First-principles data

| formula | case | method | remark | result |
|---|---|---|---|---|
| clean amorphous HfO2 after replacing O with 2 F at 2.5 nm⁻² | recoil ejection of HfF from the surface, E_kick = 17.96 eV away from the surface along its normal, on HfF as a whole incl. bridging ligands, single run, 3 Hf-O, 3 Hf-F and 1 F-Hf anchoring bonds, Hf 2.83 Å below the topmost atom, 1.19 nm² cell, 0 K, fragment tracked as kicked atoms with attached ligands, dissociated ones removed | r²SCAN molecular dynamics | may be off, as the trajectory didn't conserve energy well; a learned potential made the glass | rise of the departing fragment at 151.44 fs 3.53 angstrom; rise of the departing fragment at 198.04 fs 4.02 angstrom; rise of the departing fragment at 262.64 fs 4.51 angstrom; rise of the departing fragment at 310.01 fs 5.02 angstrom; rise of the departing fragment at 361.48 fs 5.51 angstrom |
| α-Al2O3(0001) fluorinated with 5.1 nm⁻² terminal F and 5.1 nm⁻² bridging F | recoil ejection of AlF from the surface, AlF (bridging ligands included) given a 33.07 eV kick normal to and out of the surface, 5 Al-O and 2 F-Al bonds to the surface, Al lying 3.24 Å below the top atom, 1.37 nm² lateral cell, 0 K, one MD run, desorbing fragment = kicked atoms with retained ligands, minus any fragments that broke loose | r²SCAN molecular dynamics | - | rise of the departing fragment at 4.61 fs 0.54 angstrom; rise of the departing fragment at 9.43 fs 1.06 angstrom; rise of the departing fragment at 13.72 fs 1.50 angstrom; rise of the departing fragment at 19.09 fs 2.01 angstrom; rise of the departing fragment at 24.79 fs 2.52 angstrom; rise of the departing fragment at 31.21 fs 3.06 angstrom |